Simulation summary

CuAg3Cd2Ge2S2Te6 [P1] / HSE06 / Ag–neighbour distance averaged over the 4 closest atoms 2.719 Å
Bi2AgCu3O8 [P-1] / PBEsol / Ag–neighbour distance averaged over the 4 closest atoms 2.045 Å
Hf2AgCuK2S6 [Amm2] / HSE06 / Ag–neighbour distance averaged over the 4 closest atoms 2.467 Å
Ag3AuSn2Ti2Te8 [C2] / r2SCAN / Ag–neighbour distance averaged over the 4 closest atoms 2.817 Å / Au–neighbour distance averaged over the 4 closest atoms 2.768 Å